1. monoclinic Ag1 Mg11 Y1 in C2/m: r2SCAN meta-GGA shear modulus 32.0 GPa, Young's modulus 77.6 GPa, Poisson ratio 0.21, density 2.62 g/cm³, hydrostatic bulk modulus 44.8 GPa, universal anisotropy index 0.15
2. hexagonal Au4 Ca1 Zn6 in P6̄m2: r2SCAN meta-GGA shear modulus 13.6 GPa, Young's modulus 38.9 GPa, Poisson ratio 0.43, density 10.4 g/cm³, hydrostatic bulk modulus 97.9 GPa, universal anisotropy index 0.39
3. monoclinic Pt1 S1 Se1 in C2/m: r2SCAN+rVV10 shear modulus 23.7 GPa, Young's modulus 60.5 GPa, Poisson ratio 0.27, density 7.93 g/cm³, hydrostatic bulk modulus 31.3 GPa, universal anisotropy index 6.3
4. rhombohedral Cr1 Fe1 O8 P2 in R3: r2SCAN+U shear modulus 67.3 GPa, Young's modulus 177 GPa, Poisson ratio 0.32, density 3.53 g/cm³, hydrostatic bulk modulus 159 GPa, universal anisotropy index 0.08
5. SrAl4Se7 in Pmn21: r2SCAN+rVV10 shear modulus 11.5 GPa, Young's modulus 29.5 GPa, Poisson ratio 0.29, density 3.95 g/cm³, hydrostatic bulk modulus 23.1 GPa, universal anisotropy index 1.7
6. cubic Cd1 Ni4 Y1 in F4̄3m: r2SCAN meta-GGA shear modulus 67.2 GPa, Young's modulus 175 GPa, Poisson ratio 0.30, density 8.56 g/cm³, hydrostatic bulk modulus 145 GPa, universal anisotropy index 0.10
7. orthorhombic Hf1 Rh2 Si1 in Cmcm: r2SCAN meta-GGA shear modulus 67.9 GPa, Young's modulus 184 GPa, Poisson ratio 0.36, density 11.3 g/cm³, hydrostatic bulk modulus 216 GPa, universal anisotropy index 3.7
8. LaHfSbO6 in P312: r2SCAN meta-GGA shear modulus 57.2 GPa, Young's modulus 151 GPa, Poisson ratio 0.32, density 6.84 g/cm³, hydrostatic bulk modulus 132 GPa, universal anisotropy index 0.72